DFT results

DFT (r2SCAN) run on InGaZnO4 in a low-density amorphous state at 5.24 g/cm³, Ga atom (neighbours O at 1.82, 1.85 and 1.87 Å; nearest metal Zn at 2.81 Å; 1.49 Å from the defect) with the most spin in its sphere at an O vacancy (charge +1; the missing O was bonded to 1 In, 1 Ga and 1 Zn; nearest metals Ga at 1.5 Å, Zn at 2.0 Å, In at 2.4 Å, Zn at 3.0 Å and In at 3.6 Å) (remark: not checked against measurements; a learned potential made the glass; this method's Ga and In couplings were 30 to 70% too small in two measured radicals; the isotropic part lacks core polarization; this form is never the stable one in HSE06) finished: Fermi contact term of the ⁶⁹Ga nucleus = 1505 MHz, principal ⁶⁹Ga hyperfine coupling constant of smallest magnitude = 1440 MHz, intermediate-magnitude principal value of the ⁶⁹Ga hyperfine tensor = 1443 MHz, largest-magnitude ⁶⁹Ga A-tensor principal component = 1633 MHz
HSE06 on r2SCAN geometries run on a-Ga2O3, Ga atom (neighbours O at 1.86, 1.88, 1.89 and 1.92 Å; nearest metal Ga at 2.99 Å; 3.99 Å from the defect) at an O vacancy holding one H (charge 0; as H on metal; the missing O was bonded to 3 Ga; nearest metals Ga at 1.2 Å, Ga at 1.8 Å, Ga at 2.5 Å, Ga at 3.1 Å and Ga at 3.2 Å) (remark: not checked against measurements; a learned potential made the glass; this method's Ga and In couplings were 30 to 70% too small in two measured radicals; the isotropic part lacks core polarization; this form is never the stable one in HSE06) finished: Fermi contact term of the ⁶⁹Ga nucleus = 34.3 MHz, principal ⁶⁹Ga hyperfine coupling constant of smallest magnitude = 32.1 MHz, intermediate-magnitude principal value of the ⁶⁹Ga hyperfine tensor = 33.0 MHz, largest-magnitude ⁶⁹Ga A-tensor principal component = 37.7 MHz